First-principles data

SiCl2/Ti5Si3(0001) with mixed Si/Ti termination by rev-vdW-DF2 (remark: the program warned about an electronic state; some starts fell apart, so it may be short-lived) => shortest bond from adsorbate Cl to surface Ti 2.50 Å, shortest bond from adsorbate Si to surface Ti 2.42 Å, Cl-Si bond length within the adsorbate 2.23 Å
bare (001) face of TiSi2 in the C54 structure (Strukturbericht notation), reaction [C2H3O2]* + Hf(NMe2)4 → NMe2* + [C2H3O2]Hf(NMe2)3* (Hf(NMe2)4 = tetrakis(dimethylamido)hafnium) at a full inhibitor layer of acetic acid (bound by AcOH → C2H3O2* + H*; 3.2 per nm²), 1.57 nm² periodic slab model by optB88-vdW//r²SCAN+rVV10 (remark: not checked against measurements; from a constrained structure, not a true saddle; the slab has a lower form) => transition-state energy (relative to the separated reactants) -0.52 eV, activation barrier (from the adsorbed state) 0.73 eV
one tin atom on an unsupported, defect-free monolayer of 1H-TaS2, at the energy maximum along the penetration reaction coordinate by rev-vdW-DF2 => deformation energy of the sheet 5.92 eV
amorphous Ta2O5 surface bearing 4.7 OH groups per nm², reaction O-H* + MoO2Cl2 → O-MoOCl2(OH)* at a full inhibitor layer of trimethoxy(propyl)silane (bound by Si(nPr)(OMe)3 + H* → SiC5H13O2* + CH4O; 1.6 per nm²), 1.27 nm² periodic slab, gas held at 10 Pa by transition-state theory on rev-vdW-DF2//r²SCAN+rVV10 (remark: not checked against measurements; one patch of a glass that a learned potential made; the product can fall back, so it assumes a further step that takes 1 s; the slab has a lower form; with estimated vibrations) => log10 of the net rate per site in s⁻¹, ignoring competing reactions (250 °C) -6.5, log10 of the net rate per site in s⁻¹, ignoring competing reactions (400 °C) -8.1, log10 of the net rate per site in s⁻¹, ignoring competing reactions (550 °C) -9.1